DFT results

Calculations on the first intermediate in the aqueous cleavage of the Si-N bond of Si(OH)3-N(SiH3)2 (a cluster model of silicon nitride) by two HF (3 further explicit waters, etchant at 1 mol/L, its parts already together, associative path; at this point: adduct) with B3LYP-D4/C-PCM yield an interatomic distance r(Si-N) for the bond to the departing group of 1.752 Å, a Si-F bond length (entering group) of 1.743 Å and a ∠(new ligand–central atom–leaving group) of 91 deg.
With B3LYP-D4/C-PCM, we obtain for the second intermediate in the aqueous cleavage of the Si-N bond of Si(OPO(OH)2)(OH)2-NHSiH3 (a cluster model of nitride in phosphoric acid) by F⁻ (3 further explicit waters, etchant at 1 mol/L, associative path; at this point: adduct) an interatomic distance r(Si-N) for the bond to the departing group of 2.010 Å, a Si-F bond length (entering group) of 1.692 Å and a ∠(new ligand–central atom–leaving group) of 177 deg.
With B3LYP-D4/C-PCM, we obtain for the second TS of Si-N bond scission by HF in aqueous solution (SiH(OH)₂-NHSiH₃ cluster model of silicon nitride) (3 further explicit waters, etchant at 1 mol/L, associative path; at this point: Si-N breaks) an interatomic distance r(Si-N) for the bond to the departing group of 2.474 Å and a magnitude of the unstable-mode frequency of 121 1/cm.
With B3LYP-D4/C-PCM, we obtain for the fourth intermediate in the aqueous cleavage of the Si-N bond of Si(CH3)(NH2)2-NHSiH3 (a cluster model of SiCN) by H3PO4 (3 further explicit waters, etchant at 1 mol/L, associative path; at this point: adduct) an interatomic distance r(Si-N) for the bond to the departing group of 2.027 Å, a Si-O bond length (entering group) of 1.678 Å and a ∠(new ligand–central atom–leaving group) of 85 deg.
With B3LYP-D4/C-PCM, we obtain for the intermediate in the aqueous cleavage of the Si-N bond of Si(OPO(OH)2)(OH)2-NHSiH3 (a cluster model of nitride in phosphoric acid) by H3PO4 (3 further explicit waters, etchant at 1 mol/L, associative path; at this point: adduct) an interatomic distance r(Si-N) for the bond to the departing group of 1.953 Å.
With B3LYP-D4/C-PCM, we obtain for the third transition state in the aqueous cleavage of the Si-N bond of Si(OH)3-N(SiH3)2 (a cluster model of silicon nitride) by HF with acetic acid (3 further explicit waters, etchant at 1 mol/L, its parts already together, associative path; at this point: Si-N breaks) an interatomic distance r(Si-N) for the bond to the departing group of 2.404 Å and a magnitude of the unstable-mode frequency of 203 1/cm.
With ωB97X-D3(BJ), we obtain for the transition state of the gas-phase reaction Si(CH3)3(N(CH3)2) + Si(OCH3)(OSiH3)3 → Si(CH3)3(OCH3) + Si(OSiH3)3(N(CH3)2) (singlet path; second reactant: a molecular model of a methoxy group; surface modeled: silica) a bond-forming Si···N distance of 1.83 Å and a Mayer bond order of the incipient Si···N bond of 0.81.
With B3LYP-D4/C-PCM, we obtain for the first intermediate in the aqueous cleavage of the Si-N bond of Si(OH)F2-NHSiH3 (a cluster model of silicon nitride) by F⁻ (3 further explicit waters, etchant at 1 mol/L, associative path; at this point: adduct) an interatomic distance r(Si-N) for the bond to the departing group of 1.754 Å.